Computed values

| formula | case | theory | remark | spacing between cation layers 1 and 2 (counted from the polarization's positive face) [Å] | spacing between cation layers 2 and 3 (counted from the polarization's positive face) [Å] | spacing between cation layers 3 and 4 (counted from the polarization's positive face) [Å] | spacing between cation layers 4 and 5 (counted from the polarization's positive face) [Å] | spacing between cation layers 5 and 6 (counted from the polarization's positive face) [Å] |
|---|---|---|---|---|---|---|---|---|
| slab model of the orthorhombic Pca21 Hf0.5Zr0.5O2 (001) surface (free-standing, 6 cation layers) | c is the polar axis, cation planes alternate between Hf and Zr, top and bottom surfaces each gain 2 NH3 per cell (26 Å²), face names follow the as-cut polarization | r2SCAN+rVV10 | not checked against measurements; the film left that phase as it relaxed, and what it became depends on the search | 2.276 | 2.835 | 2.306 | 2.834 | 2.309 |